Simulation summary

Crystal, Symmetry, Case, Theory, Result
Hf2Ti2SSe7, #156, "Sc_{Ti} center (site 2 of 2), 25% Sc", r²SCAN+D3(BJ), length of lattice vector a 3.661 Å; unit-cell parameter c 24.18 Å; average bond length at the dopant site (6 nearest neighbors) 2.649 Å; per-atom volume change ΔV/V_0 0.801 %
VRuRhZn, #216, -, r2SCAN, length of lattice vector a 5.961 Å; ρ_calc 10.05 g/cm³; mean nearest-neighbor separation 2.581 Å; shortest interatomic distance 2.581 Å